Q: What does HSE06 hybrid DFT give for a nearest-neighbor Ga_Ge–Si_Ge pair in argutite (GeO2) (charge 0, spin 1/2, about Cs symmetry, nucleus: Ge with 6 O at 1.87 to 1.92 Å, 4.27 Å from the atom with the most spin, mean of 2 alike) (remark: the isotropic part lacks core polarization)?
A: The isotropic ⁷³Ge hyperfine coupling a is 1.84 MHz and the axial ⁷³Ge hyperfine coupling b (A∥ = a + 2b) is -0.10 MHz.

Task: estimate the optB88-vdW//rev-vdW-DF2 result for cyclo[CCH(O)CH2CH2CHCHCH2CH2]* + O* → cyclo[CCH(O)CH2CH2CCHCH2CH2]* + OH* on Ir(100) (remark: not checked against measurements).
Answer: reaction energy (each species adsorbed separately) -0.58 eV

Q: What does G0W0@ωB97X-D3(BJ)//ωB97X-D3(BJ) give for gaseous Y(NH2)(NMe2)2 (name: amidobis(dimethylamido)yttrium) (remark: not checked against measurements)?
A: The binding energy of occupied level 13 (counted from the highest, with levels of like energy grouped) is 22.5 eV, the binding energy of occupied level 14 (counted from the highest, with levels of like energy grouped) is 24.7 eV, the binding energy of occupied level 15 (counted from the highest, with levels of like energy grouped) is 26.5 eV and the binding energy of occupied level 16 (counted from the highest, with levels of like energy grouped) is 31.3 eV.

Task: estimate the rev-vdW-DF2//r2SCAN+rVV10 result for the etch step (*N)2SiF2 + H2O(g) → (*N)SiF2(OH) + *NH (H2O breaking the Si-N back bond; once the site has reacted with 1 HF) on NH2/NH-terminated β-Si3N4(10-10) (4.5 NH2/nm², 4.5 NH/nm²) (1.32 nm² cell) (remark: r2SCAN+rVV10 missed its lab check on barriers; a lower path may exist).
Answer: activation barrier (from the adsorbed state) 1.85 eV, transition-state energy (relative to the separated reactants) 1.18 eV and reverse barrier 1.47 eV

Task: estimate the HSE06 ΔSCF result for an O atom (bonded to 1 H at 1.00 Å and 2 Ge at 1.81 to 2.06 Å; bonded to the added H; 1.9 Å into the amorphous GeO2 from the interface) at interstitial H (charge -1; 1.0 Å into the amorphous GeO2 from the interface) in a stack of GeO2/Ge(001) (remark: atoms' shifts narrowly missed their lab check; one small model of the interface; includes a wider rearrangement of the stack; atoms move off their sites; the H stays a proton, with its electrons on the stack's own atoms).
Answer: core-level O 1s binding-energy shift (relative to the same atom without the defect) 0.58 eV

Task: estimate the r2SCAN meta-GGA result for V_O near the interfaces of SiO2 on the two polar faces of 4H-SiC (0.4 Å into the amorphous SiO2 from interface 2, the C face, (000-1), of 4H-SiC against SiO2, total charge 0, reaction: Si-C + H2O → Si-OH + H-C) (remark: one path at one site in one model; the top is that of the reactants' approach, before the bond breaks; not checked against measurements).
Answer: energy of the transition state relative to the neutral site alone and H2O in the gas 1.19 eV

Task: estimate the r2SCAN meta-GGA result for a nearest-neighbor Zn_Ga–H_i pair in hexagonal GaN (in its lowest form at each charge) (remark: not checked against measurements).
Answer: lowest principal value of the elastic dipole (positive if it expands the crystal) (charge 0) 7.0 eV, middle principal value of the elastic dipole (positive if it expands the crystal) (charge 0) 7.0 eV and highest principal value of the elastic dipole (positive if it expands the crystal) (charge 0) 11.0 eV

Q: What does r2SCAN on HSE06 geometries give for a nearest-neighbor Fe_Ga–Mg_Ga pair in monoclinic Ga2O3 (charge +1, spin 3/2, on the Ga site with 6 O at a mean 2.00 Å and the Ga site with 6 O at a mean 2.00 Å, about C1 symmetry, nucleus: O with 1 Fe at 1.91 Å and 3 Ga at 1.92 to 2.20 Å, 1.91 Å from the atom with the most spin) (remark: the ground state is unsure)?
A: The quadrupole coupling eQVzz/h of ¹⁷O is -5.00 MHz and the net spin on the atom (in its Voronoi cell) is -0.031 electrons.

Task: estimate the RPBE result for Mg substituting for Ir at the Σ3 (112)[1-10] symmetric tilt grain boundary in IrAl with the CsCl structure (one solute atom per 0.88 nm²) (remark: not checked against measurements).
Answer: Rice-Wang change in the work of separation per solute atom (negative if embrittling) (solute at its most stable site on either fracture surface) -1.79 eV

Task: estimate the r2SCAN on HSE06 geometries result for a nearest-neighbor Mg_Si–O_C pair in 4H-SiC (4H polytype, charge -1, spin 1/2, on the hexagonal site of C and the quasi-cubic site of Si, about Cs symmetry, nucleus: C with 4 Si at 1.88 to 1.90 Å, 4.45 Å from the atom with the most spin).
Answer: net spin on the atom (in its Voronoi cell) 0.022 electrons

Q: What does GGA-PBEsol give for erbium-doped tetragonal HfO2 (space group P42/nmc) with Er on 6.25% of its cation sites and compensating vacancies on 1.56% of its O sites (clamped to the polar phase's (001) plane at 0% biaxial strain, in its own lowest orientation, one quasi-random Hf30Er2O63 cell) (remark: the same calculation in r2SCAN+rVV10 missed its lab check; the tetragonal cell is distorted, and is tetragonal only on average)?
A: The energy relative to the polar Pca21 film is 44.5 meV per formula unit.

Task: estimate the GGA-PBEsol result for the band of the rock of CH3 bonded to N (mixed with the antisymmetric N-C stretch of CH3 bonded to N; the 3rd highest in wavenumber of 3 such; one mode per cell) at the reacting site after the step O-SiMe3* + Sn(NMe2)4 → O-Sn(NMe2)3* + SiMe3(NMe2) (earlier: SiMe3(NMe2) binds at O-H and loses NMe2 as HNMe2) on SiO2(101) (α-cristobalite, 4.9 single silanols/nm²) (1.6 nm² cell) (remark: not checked against measurements; the product may have lower forms).
Answer: infrared intensity (per cell, field normal to the surface) 1.8 km/mol

Q: What does HSE06 on r2SCAN geometries give for an O atom (bonded to 2 In and 1 Ga; 2.92 Å from the defect) at interstitial H (charge -1; as a hydroxyl; nearest metals Ga at 2.4 Å, Ga at 2.5 Å, In at 2.6 Å, In at 2.9 Å and Ga at 3.3 Å) in amorphous InGaZnO_x (In/Ga/Zn molar ratio 3/2/1) (remark: such values missed their lab check; a learned potential made the glass; metals trap two of the electrons, and in HSE06 such forms are almost never as stable as charge +1)?
A: The quadrupole coupling C_Q of ¹⁷O is 5.95 MHz.

Q: What does HSE06+D3(BJ) give for an S vacancy with added 2 H near the interface of amorphous HfO2 on monolayer WS2 (1.5 Å into the monolayer WS2 from interface 1) (remark: one site in one model; not checked against measurements)?
A: The binding energy (positive if bound) relative to 2 separate atoms of interstitial H 0.4 Å into the monolayer WS2 (Fermi level at the CBM of monolayer WS2) is 0.55 eV.

Task: estimate the r2SCAN+rVV10 result for CpZr(NMe₂)₃ on bare Ta(110) (coverage 0.81 per nm², intact) (remark: partly dissociated, with a bond stretched by over 18%; at best metastable, as a reacted form is lower in r2SCAN+rVV10).
Answer: net Bader charge on the adsorbate -2.17 e and work function change on adsorption -1.86 eV

Q: What does HSE06 (relaxed in HSE06) give for Cl on O's site in amorphous In-Ga oxide (In:Ga = 3:1) (at an O site originally bonded to Ga at 1.89 Å, Ga at 1.98 Å, In at 2.15 Å, In at 2.45 Å, Fermi level at the conduction band minimum, against ½Cl2 and ½O2) (remark: a learned potential made the glass; not checked against measurements; one site in one model; includes a lasting rearrangement of the glass)?
A: The formation energy (charge +1) is 1.91 eV.

Q: What does r2SCAN-D4//ωB97X-D3(BJ) give for the gas-phase dissociative ionization e⁻ + NbPhF4 → NbPhF3⁺ + F + 2 e⁻ (remark: not checked against measurements)?
A: The thermochemical threshold energy at 0 K is 12.40 eV.

Q: What does r2SCAN+rVV10//rev-vdW-DF2 give for SiH3CH3* on Si-terminated TaSi2(10-12) precovered by N(CH3)2* at 3.9 nm⁻² (1.53 nm² cell) (remark: the same calculation in rev-vdW-DF2 missed its lab check on clean surfaces; an adsorbed state may be short-lived)?
A: The adsorption energy (negative if bound) is -0.28 eV.

Task: estimate the r2SCAN+rVV10 result for the reaction O-H* + SnBr4 → O-SnBr3* + HBr (first ligand exchange) on amorphous InGaZnO4 with 6.9 OH per nm² (1.16 nm² cell) (remark: one patch of a glass that a learned potential made).
Answer: highest occupied level of the slab (before the step, relative to vacuum) -5.86 eV and lowest unoccupied level of the slab (before the step, relative to vacuum) -3.99 eV

Task: estimate the r2SCAN meta-GGA result for a nearest-neighbor Mg_Hf–Cu_i pair in baddeleyite-type HfO2 (charge -1) (remark: such values missed their lab check).
Answer: initial-state O 1s binding-energy shift from the perfect crystal (one atom 3.1 Å from the defect's centre, the lower in value of 2 sorts there) -0.62 eV, initial-state O 1s binding-energy shift from the perfect crystal (one atom 3.1 Å from the defect's centre, the higher in value of 2 sorts there) 0.23 eV and initial-state O 1s binding-energy shift from the perfect crystal (one atom 3.7 Å from the defect's centre) -0.15 eV

Task: estimate the HSE06 on r2SCAN geometries result for a Ga atom (bonded to 5 O; 2.69 Å from the defect) at interstitial H (charge +1; as a hydroxyl; nearest metals In at 2.5 Å, Ga at 2.7 Å, In at 2.7 Å, In at 2.8 Å and Ga at 2.9 Å) in amorphous In-Ga oxide (In:Ga = 1:1) (remark: such values missed their lab check; a learned potential made the glass).
Answer: quadrupole coupling C_Q of ⁷¹Ga 25.5 MHz

Q: What does r2SCAN meta-GGA give for Al on Sn's site next to Nb on Sn's site in rutile SnO2 (P42/mnm) (in its lowest form at each charge) (remark: not checked against measurements)?
A: The relaxation volume (charge 0) is -10.0 Å³, the slope of the formation energy with tensile biaxial strain in the (001) plane (charge 0) is 102 meV/% and the slope of the formation energy with tensile strain under uniaxial stress along [100] (charge 0) is 20 meV/%.

Q: What does rev-vdW-DF2 give for La on Mo's site in free-standing monolayer 2H-MoTe2 (remark: a lower bound, as the guest's own compounds aren't counted; not checked against measurements)?
A: The formation energy when neutral (Mo-rich, with La from double-hcp La) is 0.18 eV and the formation energy when neutral (Te-rich, with La from double-hcp La) is -0.35 eV.

Q: What does RPBE//r2SCAN+rVV10 give for the reaction Sb(CH3)3(g) → Sb(CH3)2* + CH3* (dissociative adsorption; Sb(CH3)2 goes to the Ga atom and CH3 to the As atom) at the two atoms of one dimer (bare Ga and bare As) on c(4×4)α reconstruction of clean GaAs(001) (the dimer is the middle one of its block, 1.28 nm² cell) (remark: r2SCAN+rVV10 missed its lab check on barriers; a lower path may exist)?
A: The activation barrier (from the adsorbed state) is 2.15 eV, the transition-state energy (relative to the separated reactants) is 1.83 eV and the reverse barrier is 2.03 eV.